When ilmenite cadmium metastannate [R-3] is calculated with HSE06, the average electron effective mass is 0.22 m0. When BaYSe2Cl [P4/mmm] is calculated with PBEsol, the average electron effective mass is 0.35 m0.